Calculated properties

m-HfO2, Br(O), charge 0, spin 1/2, on the O site with 3 Hf at a mean 2.08 Å, about C1 symmetry, nucleus: Hf with 6 O at 2.08 to 2.24 Å and 1 Br at 2.49 Å, with the most spin by HSE06 => Voronoi spin population of the atom 0.361 electrons, l = 0 projected spin population in the atom's PAW sphere 0.002 electrons, p-projected spin magnetization within the atom's PAW sphere 0.003 electrons, d contribution to the site's PAW-sphere spin magnetisation 0.326 electrons
4H-SiC, P(C)–O(i) complex, 4H polytype, charge 0, spin 1/2, on the quasi-cubic site of C, about C1 symmetry, nucleus: C with 4 Si at 1.86 to 1.90 Å, 5.4 Å from the atom with the most spin by r²SCAN on HSE06 geometries (remark: this charge is never the stable one; probably depends on the cell's size; sensitive to the k-mesh) => Voronoi spin population of the atom 0.014 electrons